First-principles data

With RPBE//rev-vdW-DF2, we obtain for the IrCl(CO)* fragmentation step giving IrCl* + CO* on an Ir(111) slab (remark: this method puts whole depositions too far uphill) a reaction energy (each species adsorbed separately) of -0.58 eV.

With r²SCAN + T-matrix and Boltzmann transport, we obtain for niobium incorporated on the magnesium sublattice (Nb_Mg) in MgO (Fm-3m, cubic) (neutral, 3 unpaired electrons, 1e20 defects/cm³) (remark: this method missed its lab check; leaves out scattering by the defect's spin or reorientation) a reduction of the lattice thermal conductivity at 300 K of 26 % and an added thermal resistivity at 300 K of 6.4 m K/kW.

Calculations on substitutional aluminum (Al_Ga) near the interface in an amorphous Al2O3-on-InGa3Zn2O8 stack, both layers amorphous (0.3 Å into the amorphous InGa3Zn2O8 from interface 1, at a site bonded to 4 O) with HSE06 (remark: one site in one model) yield a net spin moment (charge state 0) of 0.00 μB, a length of the Al atom's shortest bond, to O (charge state 0) of 1.749 Å and an intrinsic atomic orbital (IAO) charge of the Al atom (charge state 0) of 1.30 e.

Calculations on a C atom (in C4H12NSi; bonded to 3 H and C; one of 2 alike) of the adsorbed product of the step O-H* + SiH2(NEt2)2 → O-SiH2(NEt2)* + HNEt2 on α-cristobalite SiO2(101) with 4.9 single silanols per nm² (coverage 0.61 per nm²) with HSE06 ΔSCF on r²SCAN+rVV10 geometries (remark: its lab check passed, but had no case like this; the product may have lower forms) yield a core-level C 1s binding energy (from the vacuum level of the adsorbate-free surface, calibrated to one measured line) of 290.39 eV.

With PBEsol, we obtain for a single W self-adatom on W(110) under 1.5% biaxial compression (remark: not checked against measurements) a hopping diffusion barrier in the easiest direction of 0.939 eV.

Calculations on gaseous CoOF (name: fluorooxocobalt) with B2GP-PLYP-D3(BJ)//ωB97X-D3(BJ) (remark: not checked against measurements; a ground state's spin is unsure) yield an adiabatic ionization energy of 12.00 eV.

Calculations on La-doped, O-deficient tetragonal ZrO2 (P42/nmc) with La on 12.5% of cation sites and compensating vacancies on 3.12% of O sites (clamped to the polar phase's (001) plane at -2% biaxial strain, in its own lowest orientation, one quasi-random Zr28La4O62 cell) with PBEsol (remark: not checked against measurements; the tetragonal cell is distorted, and is tetragonal only on average) yield a shortest edge of the pseudocubic cell of 5.025 Å, a middle edge of the pseudocubic cell of 5.152 Å and a longest edge of the pseudocubic cell of 5.237 Å.

With PBE0-D3(BJ), we obtain for the gas-phase reaction V(vinyl)Cl3 → VCl3 + vinyl (remark: not checked against measurements) a bond dissociation enthalpy at 298 K of 199.7 kJ/mol and a reaction entropy at 298 K and 1 bar of 169 J/(mol K).